At the rVV10 level, Sb substituting for Pb in HPb2PF10 (P-1) (1 in 4) (remark: doubtful: differences from other cells or methods may come from unequal k-meshes, smearings or other settings) shows a largest single-site spin moment (m_max) of 0.215 μB.